ThCl2F2 (C2/m) | r2SCAN+rVV10 | atomic volume: 20.3 Å³ per atom
NaZnP (P4/nmm, no. 129) | DFT-r2SCAN | atomic volume: 18.6 Å³ per atom
thallium(I) orthovanadate (I4̄3m, no. 217) | r2SCAN+rVV10 | atomic volume: 18.5 Å³ per atom
BeTiN₂ (Pna2₁, no. 33) | DFT-PBE | atomic volume: 9.8 Å³ per atom